First-principles data

a single Mo adatom on Mo(110) with Cr in a quarter of its top layer by transition-state theory on RPBE with PBEsol's prefactor (remark: not checked against measurements; the added element's arrangement is assumed; the prefactor is assumed, and may be tenfold off) → atomic exchange rate per path, adatom with surface atom, at 25 °C 2.1e-19 s⁻¹, atomic exchange rate per path, adatom with surface atom, at 100 °C 3.6e-13 s⁻¹, atomic exchange rate per path, adatom with surface atom, at 250 °C 4.5e-06 s⁻¹, atomic exchange rate per path, adatom with surface atom, at 400 °C 0.038 s⁻¹
a single Ru adatom on W(110) with Ga in a quarter of its top layer by transition-state theory on r2SCAN+rVV10 (remark: not checked against measurements; the added element's arrangement is assumed; the prefactor is assumed, and may be tenfold off) → atomic exchange rate per path, adatom with surface atom, at 25 °C 0.00016 s⁻¹, atomic exchange rate per path, adatom with surface atom, at 100 °C 0.26 s⁻¹, atomic exchange rate per path, adatom with surface atom, at 250 °C 1200 s⁻¹, atomic exchange rate per path, adatom with surface atom, at 400 °C 130000 s⁻¹
a single Mo adatom on Cu(100) under 3% of biaxial tension by transition-state theory on PBEsol with r2SCAN+rVV10's prefactor (remark: not checked against measurements; the prefactor is assumed, and may be tenfold off) → atomic exchange rate per path, adatom with surface atom, at 25 °C 990000 s⁻¹, atomic exchange rate per path, adatom with surface atom, at 100 °C 2e+07 s⁻¹, atomic exchange rate per path, adatom with surface atom, at 250 °C 5.9e+08 s⁻¹, atomic exchange rate per path, adatom with surface atom, at 400 °C 3.9e+09 s⁻¹
isolated Ru adatom on Ru-doped Ta(110) (25% substitution in the first layer) by transition-state theory on RPBE with r2SCAN+rVV10's prefactor (remark: not checked against measurements; the added element's arrangement is assumed; the prefactor is assumed, and may be tenfold off) → atomic exchange rate per path, adatom with surface atom, at 25 °C 0.061 s⁻¹, atomic exchange rate per path, adatom with surface atom, at 100 °C 31 s⁻¹, atomic exchange rate per path, adatom with surface atom, at 250 °C 37000 s⁻¹, atomic exchange rate per path, adatom with surface atom, at 400 °C 1.9e+06 s⁻¹